{"formula": "BaSc2S3", "sg": "P-3m1", "case": "(11-20) surface, 7.6 Å film", "xc": "HSE06", "E_vac − EF [eV]": 2.13}
{"formula": "tetragonal yttrium tetraboride", "sg": "P4/mbm", "case": "(101) face, slab thickness = 6.9 Å", "xc": "r2SCAN", "E_vac − EF [eV]": 4.12, "observed": "YB4 (phase not stated): work function = 3.45 eV (1890 K, effective work function, approximate, thermionic emission)"}